Computed values

compound, method, minimum Cu–Ta interatomic distance [Å]
Cu in place of one Ta atom 1.2 Å below the Si-terminated TaSi2(10-12) surface, rev-vdW-DF2, 3.00